Calculated properties

We ran DFT (PBEsol) on Cs2 F6 Ga1 Na1 [Fm-3m] and found that its atomic volume is 16.2 Å3/atom.

We ran DFT-LDA on Bi2 O2 Te1 [Fmmm] and found that its atomic volume is 19.3 Å3/atom.

When As3P [P-1] is calculated with r²SCAN+rVV10, the atomic volume is 22.7 Å3/atom.

When BaMnSn [P4/nmm] is calculated with optPBE-vdW, the atomic volume is 30.6 Å3/atom.